{"formula": "Tc2Ti15Pb2Ca13O48", "sg": "P1", "xc": "r²SCAN", "remark": "the magnetic order is undecided", "magnetization M [μ_B/atom]": 0.0}